## NiSi₂/AlAs(001) Schottky contact
r2SCAN results
interfacial energy: 0.90 J/m²